DFT results

ordered Cs3Au2Br0.5Cl0.5 in I4/mmm, no. 139
functional: WC
remark: doubtful
CBM effective mass: 0.33 m_e

GaGeO3 in P-31m, no. 162
functional: hybrid DFT (HSE06)
CBM effective mass: 0.28 m_e

P2Zn in Pna2_1, no. 33
functional: r2SCAN+rVV10
CBM effective mass: 0.48 m_e

ordered In0.2Ga0.6Al0.2P in R3m, no. 160
functional: AK13
CBM effective mass: 0.23 m_e